Calculated properties

## CaN₃W (space group #12)
r²SCAN results
electrons per atom (filled shells, W 5d): 3.6
band centre from the valence band top (filled shells, W 5d): -4.67 eV
electrons per atom (filled shells, N 2p): 4.1
band centre from the valence band top (filled shells, N 2p): -3.97 eV